Computed values

## MgO (Fm-3m), Ga on Mg's site next to Ti on Mg's site, charge -1, spin 1, about C2v symmetry, nucleus: Ti with 6 O at 2.16 to 2.28 Å, part of the defect and with the most spin
HSE results
remark: transition-metal guests' couplings missed their lab check; the orbital term is left out, and may be large
axial ⁴⁷Ti hyperfine coupling b (A∥ = a + 2b): -7.24 MHz

## wurtzite AlN, nearest-neighbor Zr_{Al}–Ti_{Al} pair, charge +1, spin 1/2, about Cs symmetry, nucleus: Ti with 4 N at 1.94 to 2.07 Å, part of the defect and with the most spin
r²SCAN on HSE06 geometries results
remark: transition-metal guests' couplings missed their lab check; the orbital term is left out, and may be large; in a test radical the isotropic part was over 25% off the all-electron value
axial ⁴⁷Ti hyperfine coupling b (A∥ = a + 2b): 12.5 MHz

## HfZrO4 (Pc), nearest-neighbor H_{i}–Ti_{Hf} pair, polar orthorhombic phase, Hf and Zr in alternate (001) planes, charge 0, spin 1/2, about C1 symmetry, nucleus: Ti with 7 O at 2.08 to 2.36 Å and 1 H at 2.30 Å, part of the defect and with the most spin
PBEsol on HSE06 geometries results
remark: transition-metal guests' couplings missed their lab check; the orbital term is left out, and may be large
axial ⁴⁷Ti hyperfine coupling b (A∥ = a + 2b): 15.4 MHz